First-principles data

formula & system & functional & remark & ⁶⁷Zn quadrupole coupling constant (C_Q) [MHz] \\
\hline
a-InGaZnO₄ (cooling rate 3 K/ps) & Zn atom (bonded to 4 O; 2.42 Å from the defect) at interstitial H (charge +1; as a hydroxyl; nearest metals Zn at 2.4 Å, Zn at 2.5 Å, In at 2.6 Å, In at 2.8 Å and Ga at 3.3 Å) & HSE06 on r2SCAN geometries & such values missed their lab check; a learned potential made the glass & 22.8 \\